First-principles data

Calculations on H_ad–Ta_Mo complex, free-standing 2H-phase MoTe2 single layer with HSE06 (remark: the same atoms are lower as another defect; not checked against measurements) yield a formation energy when neutral (from bcc Ta, H2 gas and bcc Mo) of 0.23 eV.